Computed values

[PBE+D3(BJ)] NbW2MoSe8 (niobium tungsten molybdenum selenide) [P-6m2]: cell length a = 3.314 Å, unit-cell parameter c = 25.39 Å, mass density = 8.168 g/cm3, mean NN distance = 2.548 Å
[PBE+D3(BJ)] sylvite (potassium chloride), at 3 GPa: calculated minimum direct energy gap = 5.476 eV [experimental value: KCl (rocksalt, Fm-3m) at ambient pressure: band gap = 8.4 eV]
[DFT-PBEsol] rhombohedral lanthanum aluminate [R-3c], at 2 GPa: mass density = 6.649 g/cm3, mean NN distance = 2.010 Å, shortest Al–X distance (X any atom) = 1.892 Å [experimental value: LaAlO3 (perovskite, R-3c) at ambient pressure: density = 6.532 g/cm³ (from unit-cell volume)]
[PET-MAD-S 1.6 (machine-learned potential)] Hf2CN [P4/mmm], -2.4% (001) biaxial strain, out-of-plane dimension fixed: strain energy E_s = 29.27 meV/atom, mean in-plane stress σ_∥ (positive = tensile) = -18.05 GPa
[PET-OMAD-S (machine-learned potential)] Al5PSb4 [R3m]: Hill shear modulus = 28.38 GPa, E_VRH = 72.61 GPa, c11 = 96.46 GPa, c12 = 34.91 GPa, c13 = 30.86 GPa, c33 = 107.9 GPa
[HSE06@PBE] HgZnS2 [P3m1]: calculated bandgap energy = 1.25 eV
[PET-OMat-S+D3(BJ) (machine-learned potential)] Ga2PAs [P3m1], +1.5% shear deformation between [11-20] and [1-100]: lowest zone-centre optic mode frequency (negative when imaginary) = 56.08 cm-1
[DFT-PBEsol] SnSiO4 [I4_1md]: enthalpy of formation = -2.13 eV per atom
[PET-OMat-S (machine-learned potential)] MgCu5S6 (magnesium copper sulfide) [Cm]: Hill shear modulus = 13.89 GPa, E_VRH = 39.24 GPa
[DFT-PBEsol] tungsten trioxide [P-42_1m]: enthalpy of formation = -2.21 eV per atom [experimental value: WO3 (monoclinic, P21/c): formation enthalpy = -842.7 kJ/mol (298 K)]
[DFT-PBE] Ta2C3 [Pnma]: electronic density of states near the Fermi level (within about 0.4 eV) = 0.230 states/eV per atom
[GFN1-xTB (tight binding)] SnSi4C5 [P3m1]: calculated minimum direct energy gap = 2.495 eV
[SCAN] MgZn3O4 (magnesium zinc oxide) [Amm2], -3.6% isotropic strain within the (010) plane: electron effective mass = 0.26 m₀
[DFT (r2SCAN)] potassium magnesium hydride [Pm-3m], +1.5% isotropic strain within the (001) plane: strain energy E_s = 1.204 meV/atom, mean in-plane stress σ_∥ (positive = tensile) = 1.155 GPa
[SevenNet-0 (machine-learned potential)] Ru-Ir-Pt-Ni compound RuIrPtNi [Pmmm]: enthalpy of formation = 0.06 eV per atom
[rev-vdW-DF2] TaMoS4 (tantalum molybdenum sulfide) [P-6m2]: electronic density of states near the Fermi level (within about 0.2 eV) = 0.396 states/eV per atom